Computed values

According to mTASK, BaPbAg2Te2F2 [P4mm, #99] has a calculated minimum vertical band gap of 2.194 eV. At the PET-OMAD-S (machine-learned potential) level, Hf2Zn3Si [Fmmm] shows a ΔEf of -0.38 eV/atom.